hexagonal titanium in P6₃/mmc, no. 194, Ir solute; PBEsol on r²SCAN geometries (remark: the same calculation in r2SCAN missed its lab check); activation energy for interstitial diffusion at equilibrium, referenced to the most stable site: 1.82 eV
Mo₃Si(110) surface reaction SiCl₄* → SiCl₃* + Cl* (Si-terminated slab, 5.9 at./nm² of preadsorbed Si), 1.35 nm² cell; RPBE//rev-vdW-DF2 (remark: the reactant is unbound in this method, so this means little); activation energy (E_a) relative to the adsorbed reactant state: 1.43 eV